At the r2SCAN level, Na₃MnCr₃S₈ (R-3m) shows a modulus of rigidity (G) of 36.3 GPa, a tensile modulus of 89.6 GPa, a Poisson ratio of 0.23, a density ρ of 3.16 g/cm^3, a bulk modulus under hydrostatic loading of 53.8 GPa and a universal anisotropy index A^U of 0.93. According to r2SCAN, CuGeAsS (R3m) has a modulus of rigidity (G) of 40.1 GPa, a tensile modulus of 102 GPa, a Poisson ratio of 0.28, a density ρ of 5.04 g/cm^3, a bulk modulus under hydrostatic loading of 76.2 GPa and a universal anisotropy index A^U of 0.61. According to r2SCAN, barium tellurate (BaTeO₄) (I4₁/a) has a modulus of rigidity (G) of 26.2 GPa, a tensile modulus of 69.0 GPa, a Poisson ratio of 0.32, a density ρ of 5.34 g/cm^3, a bulk modulus under hydrostatic loading of 61.8 GPa and a universal anisotropy index A^U of 0.78. According to r2SCAN, MoGeSi (P4/nmm) has a modulus of rigidity (G) of 141 GPa, a tensile modulus of 337 GPa, a Poisson ratio of 0.20, a density ρ of 7.26 g/cm^3, a bulk modulus under hydrostatic loading of 185 GPa and a universal anisotropy index A^U of 0.12. At the r2SCAN level, BiRhSbO₆ (P-31c) shows a modulus of rigidity (G) of 62.3 GPa, a tensile modulus of 160 GPa, a Poisson ratio of 0.29, a density ρ of 7.49 g/cm^3, a bulk modulus under hydrostatic loading of 115 GPa and a universal anisotropy index A^U of 0.79. At the r2SCAN level, Ba2Ir2Ga5 (P4/mmm) shows a modulus of rigidity (G) of 27.3 GPa, a tensile modulus of 70.9 GPa, a Poisson ratio of 0.30, a density ρ of 7.15 g/cm^3, a bulk modulus under hydrostatic loading of 52.6 GPa and a universal anisotropy index A^U of 4.5. According to r2SCAN+rVV10, CrTa₂S₆ (C2/m) has a modulus of rigidity (G) of 24.5 GPa, a tensile modulus of 61.5 GPa, a Poisson ratio of 0.25, a density ρ of 5.64 g/cm^3, a bulk modulus under hydrostatic loading of 33.0 GPa and a universal anisotropy index A^U of 8.1. According to r2SCAN+U, pyrochlore Y₂Mn₂O₇ has a modulus of rigidity (G) of 121 GPa, a tensile modulus of 303 GPa, a Poisson ratio of 0.25, a density ρ of 5.45 g/cm^3, a bulk modulus under hydrostatic loading of 205 GPa and a universal anisotropy index A^U of 0.01. According to r2SCAN, PdZn₃ (Pmmn) has a modulus of rigidity (G) of 43.2 GPa, a tensile modulus of 117 GPa, a Poisson ratio of 0.35, a density ρ of 9.06 g/cm^3, a bulk modulus under hydrostatic loading of 130 GPa and a universal anisotropy index A^U of 0.93. At the r2SCAN level, Ca₂Ag₃Al (P6₃/mmc) shows a modulus of rigidity (G) of 30.5 GPa, a tensile modulus of 78.6 GPa, a Poisson ratio of 0.29, a density ρ of 5.55 g/cm^3, a bulk modulus under hydrostatic loading of 62.7 GPa and a universal anisotropy index A^U of 0.11. At the r2SCAN level, BaSrZn2Sn2 (P-3m1) shows a modulus of rigidity (G) of 31.3 GPa, a tensile modulus of 75.0 GPa, a Poisson ratio of 0.20, a density ρ of 5.49 g/cm^3, a bulk modulus under hydrostatic loading of 39.6 GPa and a universal anisotropy index A^U of 0.49. According to r2SCAN, Sc₃ZrFe₈ (R3m) has a modulus of rigidity (G) of 76.1 GPa, a tensile modulus of 192 GPa, a Poisson ratio of 0.26, a density ρ of 6.36 g/cm^3, a bulk modulus under hydrostatic loading of 134 GPa and a universal anisotropy index A^U of 0.12.